Computed values

PtRaSi3 (I4mm) by DFT-r2SCAN → shear modulus μ 46 GPa, Young's modulus E 114 GPa
Bi4As2S3 (P-3m1) by rev-vdW-DF2 → formation enthalpy -0.20 eV/atom
ordered Mg0.5Hg0.5S (I-42d) by DFT-r2SCAN → crystal density 4.95 g/cm3, energy above the convex hull of competing phases 36 meV per atom, cohesive energy of the solid 2.94 eV/atom
Sc2SbS(101) slab (Pnma) by r2SCAN+rVV10 → WF 3.75 eV
Ga4FeTc3(103) slab (P4/mmm) by DFT-r2SCAN → surface energy per unit area 1.38 J/m^2
CaB2C6 (Fmm2) by HSEsol → calculated electronic band gap 1.01 eV
Cu4MgGd (F-43m) by DFT-r2SCAN → bulk elastic modulus 100 GPa
Bi2Te2Se (R-3m) by HSE06+D3 → formation enthalpy -0.33 eV/atom; vs measured: formation enthalpy -112 kJ/mol
GaScO3 (R3c) by DFT-r2SCAN → shear modulus μ 83 GPa, Young's modulus E 219 GPa
Ca7Mg24BeO32 (Cm) by r2SCAN0 → crystal density 3.54 g/cm3, energy above the convex hull of competing phases 120 meV per atom
Ag24Sb7AsS32(11-1) slab (Cm) by DFT-r2SCAN → surface energy per unit area 0.29 J/m^2
Co2FeB(120) slab (Pnma) by DFT-r2SCAN → surface energy per unit area 2.82 J/m^2
Rh5Mg2U (I4/mmm) by DFT-r2SCAN → crystal density 10.85 g/cm3, energy above the convex hull of competing phases 0 meV per atom, cohesive energy of the solid 5.12 eV/atom, density of states at the Fermi level 0.55 per eV per atom
Heusler Ni2NbGa (Fm-3m), (110) surface by the study of adsorption in HSE06+D4 (starting from r2SCAN's structures) → HSE06+D4 adsorption energy of oxygen -2.05 eV, HSE06+D4 adsorption energy of nitrogen -2.26 eV, HSE06-D4 adsorption energy of N relative to that of O -0.21 eV
GaGd3O6(110) slab (Cmc21) by DFT-r2SCAN → semilocal electron affinity χ = E_vac − EC 1.28 eV, E_vac − E_VBM (semilocal DFT) 5.42 eV
RuSi2 (Cmce), interstitial fluorine atom (F(i)) by DFT-r2SCAN → binding energy Eb of one inserted F atom -0.50 eV, change in total cell magnetisation on addition of one fluorine atom 1 Bohr magnetons
Fe7Ge (I4/mmm) by DFT-r2SCAN → largest local moment 2.91 Bohr magnetons, saturation magnetization 2.23 T, magnitude of the spin polarisation P at the Fermi energy 32 %, ferromagnetic stabilization energy relative to the lowest competing magnetic order 49 meV per magnetic atom
BiRbO2 (C2/c) by HSE06+D3 → formation enthalpy -1.39 eV/atom
Y5ScN6 (C2/m) by r2SCAN+rVV10 → net magnetization 0.00 μB/atom
Be2Si2AsP3 (C2) by DFT-r2SCAN → V/N 17.2 Å³/atom
V6Ta3C6F (P-31m), non-spin-polarized by DFT-r2SCAN → formation enthalpy -0.66 eV/atom
chalcopyrite BeSiP2 by the study of doping limits (r2SCAN, against HSE06's band edges) → n-type doping limit below the conduction band minimum -0.364 eV, p-type pinning energy relative to the VBM 0.00 eV
Hf3OsCu2 (P-3m1) by DFT-r2SCAN → formation enthalpy -0.36 eV/atom
palladium thiophosphate (Pd3P2S8) (P-3m1) by r2SCAN+rVV10 → formation enthalpy -0.38 eV/atom